{"formula": "(010) ordered Mg0.5Cd0.5O surface", "sg": "Pmmn", "case": "film thickness 9.0 Å", "xc": "r2SCAN", "electron affinity χ [eV]": 3.3}
{"formula": "ordered Li3As0.5P0.5", "sg": "Amm2", "xc": "vdW-DF", "calculated VBM–CBM gap [eV]": 0.9}
{"formula": "(001) V2Pd5 surface", "sg": "C2/c", "case": "film thickness 7.0 Å", "xc": "TASK", "N(E) within ~0.2 eV of EF [states/eV per atom]": 0.772, "spin polarization near the Fermi level [%]": 50.34, "maximum local spin moment [μ_B]": 2.279}
{"formula": "MnNiCo6B4", "sg": "Amm2", "xc": "MACE-MPA-0 (machine-learned potential)", "bulk modulus B0 [GPa]": 206}